Computed values

With transition-state theory on ωB97M-V//r²SCAN+rVV10, we obtain for the ligand transfer F* + SiCl2(CH3)2 → Cl* + SiFCl(CH3)2, which hands Cl to a top Y atom (originally bonded to 8 F) on YF3(010) surface (lateral cell area of 1.66 nm²) (remark: r2SCAN+rVV10 missed its lab check on barriers; a higher saddle may lie on the way; the saddle covers only a later part of the step) a log10 of the reaction rate per free site (s⁻¹) from the gas at 1 Torr and 150 °C of 0.2, a log10 of the reaction rate per free site (s⁻¹) from the gas at 1 Torr and 250 °C of 0.3, a log10 of the reaction rate per free site (s⁻¹) from the gas at 1 Torr and 350 °C of 0.4, a log10 of the surface reaction rate constant in s⁻¹ at 150 °C, from the adsorbed state of 5.3, a log10 of the surface reaction rate constant in s⁻¹ at 250 °C, from the adsorbed state of 6.6 and a log10 of the surface reaction rate constant in s⁻¹ at 350 °C, from the adsorbed state of 7.5. With r²SCAN + T-matrix and Boltzmann transport, we obtain for a Hf atom occupying a Ga lattice site (HfGa) in monoclinic gallium sesquioxide (octahedral Ga site, +1 charge state, free-carrier scattering neglected, directionally averaged) (remark: this method missed its lab check on dopants that give free carriers; the defect's scattering is probably a little low) a defect density threshold for 10% suppression of κph at T = 300 K of 3.1e+19 per cm³ and a defect density threshold for 50% suppression of κph at T = 300 K of 7e+20 per cm³.